Simulation summary

With PET-OMat-S (machine-learned potential), we obtain for SnSi5Ge6 [Pmm2] a lowest zone-centre optic mode frequency (negative when imaginary) of 53.19 cm⁻¹. With rigid-ion Morse (force field), we obtain for zinc oxide a lowest zone-centre optic mode frequency (negative when imaginary) of 111.0 cm⁻¹. Calculations on VSnS4 [P3m1] with MACE-MPA-0+D3(BJ) (machine-learned potential) yield a lowest zone-centre optic mode frequency (negative when imaginary) of 11.88 cm⁻¹. With PBEsol, we obtain for CuPt-ordered In2PAs a lowest zone-centre optic mode frequency (negative when imaginary) of 46.28 cm⁻¹. With PBE, we obtain for WC-type NbN [P-6m2] (-1.6% biaxial strain in the (10-10) plane) a lowest zone-centre optic mode frequency (negative when imaginary) of 526.1 cm⁻¹. Calculations on LuAgNF [R3m] with PET-MAD-S 1.6+D3(BJ) (machine-learned potential) yield a lowest zone-centre optic mode frequency (negative when imaginary) of 54.77 cm⁻¹. With r²SCAN+D3(BJ)-ATM, we obtain for Li3LaBi2 [P-3m1] (+2% biaxial strain in the (0001) plane) a lowest zone-centre optic mode frequency (negative when imaginary) of 63.00 cm⁻¹. With PET-MAD-S 1.6 (machine-learned potential), we obtain for HgZn4S5 [I-4m2] a lowest zone-centre optic mode frequency (negative when imaginary) of 24.92 cm⁻¹. With AM05, we obtain for L12-ordered Cu3Ag a lowest zone-centre optic mode frequency (negative when imaginary) of 151.0 cm⁻¹. With PET-OMat-S (machine-learned potential), we obtain for MoCu [P4/nmm] (on the lattice of TiCu) a lowest zone-centre optic mode frequency (negative when imaginary) of -107.2 cm⁻¹. Calculations on Ge3Sn [P2/m] with PET-OMat-S (machine-learned potential) yield a lowest zone-centre optic mode frequency (negative when imaginary) of 37.47 cm⁻¹. Calculations on GaAlP2 [Pmc2_1] with PBEsol yield a lowest zone-centre optic mode frequency (negative when imaginary) of 73.61 cm⁻¹, a relative permittivity ε_r (electronic contribution, averaged over directions) of 9.411 and an isotropically averaged refractive index n(λ → ∞) of 3.068.